First-principles data

* Ti4AuC2As (space group P-6m2), lithium incorporated on the gold sublattice, sublattice concentration 1/4: r2SCAN+SOC DOS near EF (about ±0.4 eV) 0.622 states/eV per atom
* SnSi6Ge7 (space group Cm), neutral germanium monovacancy (site 4 of 7), 42-atom supercell, referenced to the pure elements: PET-OMAD-S (machine-learned potential) formation enthalpy 1.6 eV
* GdTlTe2 (space group R-3m): DFT-PBEsol largest on-site spin moment 6.764 μ_B
* YNi4Ge (space group Cmmm): SG4 DOS near EF (about ±0.4 eV) 0.678 states/eV per atom
* Rb2PdH2 (space group I4/mmm): PET-OMat-S (machine-learned potential) (remark: without LO-TO splitting) maximum zone-center phonon frequency (no LO-TO splitting) 1601 1/cm
* SrTiSn3 (space group P6_3/mmc): vdW-DF-cx DOS near EF (about ±0.2 eV) 0.655 states/eV per atom
* Tl2MnSnCl6 (space group R-3), (11-20) surface, 11.1 Å film: DFT (r2SCAN) (remark: not the ground state) ionization potential (IP) 5.8 eV
* SrMoO4 (space group P2_1/c), (001) facet, slab thickness = 7.0 Å: hybrid DFT (HSE06) ionization potential (IP) 8.3 eV